## orthorhombic Ba2BiLi2Sb (space group Imma)
DFT (r2SCAN) results
formation energy: -1.10 eV/atom

## cubic CrCs3F6 (space group Fm-3m)
r²SCAN+rVV10 results
formation energy: -3.17 eV/atom

## tetragonal GaScY (space group P4/nmm)
DFT (LDA) results
remark: doubtful: it includes the strain energy of another functional's geometry
formation energy: -0.45 eV/atom

## monoclinic Al3La3Sn2Tl (space group Cm)
DFT-PBEsol results
formation energy: -0.55 eV/atom

## tetragonal HfN5NbZr3 (space group I4mm)
PET-OMAD-S (machine-learned potential) results
formation energy: -1.81 eV/atom

## hexagonal GeSnSr2Zn2 (space group P-6m2)
DFT-PBEsol results
formation energy: -0.53 eV/atom

## tetragonal HfN8Nb2Ti5 (space group I4/mmm)
hybrid DFT (HSE06) results
formation energy: -1.61 eV/atom

## trigonal Ba3HfO9Sn2 (space group P-3m1)
hybrid DFT (HSE06) results
formation energy: -2.67 eV/atom

## orthorhombic B4NbTi2 (space group Immm)
MACE-MPA-0 (machine-learned potential) results
formation energy: -0.88 eV/atom

## Nb2Ni3Si (space group P63/mmc)
PET-OMat-S (machine-learned potential) results
formation energy: -0.47 eV/atom

## orthorhombic Ga6LaNi2Pt2 (space group Amm2)
DFT-PBEsol results
formation energy: -0.66 eV/atom

## tetragonal NbRh8 (space group I4/mmm)
DFT-PBEsol results
formation energy: -0.22 eV/atom

## rhombohedral Ag2LaZn (space group R-3m)
rev-vdW-DF2 results
remark: doubtful: it includes the strain energy of another functional's geometry
formation energy: -0.23 eV/atom

## tetragonal Ag4PdPtY6 (space group I4/mmm)
DFT (r2SCAN) results
formation energy: -0.61 eV/atom

## trigonal CoRu2 (space group P-3m1)
MACE-MPA-0 (machine-learned potential) results
formation energy: 0.17 eV/atom

## tetragonal AsNb4Ni (space group P4/mcc)
MACE-MPA-0 (machine-learned potential) results
formation energy: -0.31 eV/atom

## orthorhombic Ag6Cu2Ti (space group Immm)
DFT-PBEsol results
formation energy: 0.12 eV/atom

## tetragonal HfNi2Ru4Sc5 (space group I4/mmm)
hybrid DFT (HSE06) results
formation energy: -0.77 eV/atom

## Pd4Au3Al (space group I4/mmm)
DFT-PBEsol results
formation energy: -0.37 eV/atom

## monoclinic Ca2CuRuZn6 (space group C2/m)
DFT-PBEsol results
formation energy: -0.08 eV/atom

## Ba4SrAu (space group P21/m)
hybrid DFT (HSE06) results
remark: doubtful: it includes the strain energy of another functional's geometry
formation energy: -0.20 eV/atom

## rhombohedral B2GeMgO6 (space group R-3)
hybrid DFT (HSE06) results
formation energy: -2.36 eV/atom

## monoclinic MgSTe3Zn3 (space group Pm)
hybrid DFT (HSE06) results
formation energy: -0.76 eV/atom

## cubic MgPdRhZn (space group F-43m)
hybrid DFT (HSE06) results
remark: doubtful: it includes the strain energy of another functional's geometry
formation energy: -0.74 eV/atom

## rhombohedral MgSe2Sr (space group R-3m)
DFT (r2SCAN) results
formation energy: -1.86 eV/atom

## monoclinic Cs2F4H2Si (space group C2/m)
optB88-vdW results
formation energy: -2.42 eV/atom

## tetragonal CrN3TiZr (space group I4mm)
PET-OMat-S (machine-learned potential) results
formation energy: -1.29 eV/atom

## HfZn2Ga2 (space group Cmcm)
DFT (r2SCAN) results
formation energy: -0.30 eV/atom

## orthorhombic Au4Mg3Pd2Zn3 (space group Imm2)
AM05 results
remark: doubtful: it includes the strain energy of another functional's geometry
formation energy: -0.48 eV/atom

## hexagonal In3PdRu2Sc3 (space group P-62m)
hybrid DFT (HSE06) results
remark: doubtful: it includes the strain energy of another functional's geometry
formation energy: -0.60 eV/atom

## monoclinic Co3GaOs (space group Cm)
MACE-MPA-0 (machine-learned potential) results
formation energy: 0.04 eV/atom

## orthorhombic AuPd4W (space group Pmmm)
MS-PBEl results
remark: doubtful: it includes the strain energy of another functional's geometry
formation energy: -0.12 eV/atom